r2SCAN on r2SCAN+rVV10 geometries predicts that a surface Hf atom (bonded to 4 O and 2 F, and to O of the adsorbate; 3.3 Å below the adsorbate-free surface's top heavy atom) beside intact adsorbed H2O2 on amorphous HfO₂ surface with F at an areal density of 6.7 atoms/nm² (at a coverage of 0.84/nm²) (remark: one small patch, and a learned potential made the glass; the surface is metastable, as it has a lower form; a bond of the surface opens) has a net Bader charge of the hafnium atom in the ground state of 2.68 e and a Hf Bader charge (core-hole state, incl. hole charge) of 2.84 e.